Simulation summary

Formula & Space group & Functional & Enthalpy of formation [eV/atom] \\
\hline
IrYC$_2$ & Amm2, orthorhombic & PBEsol & -0.32 \\
Nb$_2$Rb$_2$OSe$_5$ & P2$_1$, monoclinic & r2SCAN+rVV10 & -1.35 \\
Rh$_8$TiHf$_3$Mg$_4$ & Pm$\bar{3}$m, cubic & PBEsol & -0.80 \\
Pd$_2$IrScH$_2$ & I4/mmm, tetragonal & PBEsol & -0.51 \\